SiO₂(101) (α-cristobalite, single SiOH: 4.9 nm⁻²), surface O atom (bonded to H, and to C of the adsorbate; accepting an H bond from O, donating an H bond to O; 1.3 Å above the adsorbate-free surface's top heavy atom) beside reacted COF2 (turned into CHF2O2 (with OH from the slab, on Si)), surface coverage 0.61 nm⁻²
functional: r²SCAN ΔSCF on r²SCAN+rVV10 geometries
remark: its lab check passed, but had no case like this; other products may be lower
EB(O 1s) (adsorbate-free surface E_vac = 0, calibrated to one experimental line): 539.38 eV
oxygen 1s core-electron binding energy shift (ΔCEBE) from the same level in the substrate: 1.41 eV
initial-state O 1s chemical shift referenced to the substrate signal: 0.67 eV
final-state (screening) contribution to the O 1s binding energy shift from the substrate line: 0.74 eV